{"compound": "orthorhombic SrCuMnSe3", "space_group": "Cmcm, #63", "system": "(110) surface, 7.5 Å thick film", "method": "DFT (PBEsol)", "magnetic moment per atom [μB/atom]": 0.67}
{"compound": "orthorhombic Pt3Ni", "space_group": "Pmmm, #47", "method": "DFT-LDA", "magnetic moment per atom [μB/atom]": 0.26}
{"compound": "tetragonal Hf3TaMn4", "space_group": "P4/mmm, #123", "system": "(110) surface, 4.4 Å thick film", "method": "r2SCAN meta-GGA", "magnetic moment per atom [μB/atom]": 1.11}
{"compound": "hexagonal V2CrB6", "space_group": "P6/mmm, #191", "method": "HSE06 hybrid DFT", "magnetic moment per atom [μB/atom]": 0.15}